TaSnSi4CGe5 in R3 | HSE06 hybrid DFT | theoretical VBM–CBM gap 0.0 eV
CsAuHgTe2 in Cmme | HSE06 hybrid DFT | theoretical VBM–CBM gap 1.5 eV
Sr3Fe2PbO9 in P-3m1 | r2SCAN-L | theoretical VBM–CBM gap 0.0 eV
Rh5Co7 in P3m1 | PBEsol+DMFT | theoretical VBM–CBM gap 0.0 eV
YNbSe4 in I41/a, at 6 GPa | HSE06 hybrid DFT | theoretical VBM–CBM gap 1.0 eV
CaV2O6 in P-31m | B3LYP | theoretical VBM–CBM gap 3.4 eV
Ru3Rh2Co2 in R-3m | PBEsol+DMFT | theoretical VBM–CBM gap 0.0 eV
ErSH in P-6m2 | HSE06 hybrid DFT (remark: doubtful) | theoretical VBM–CBM gap 1.8 eV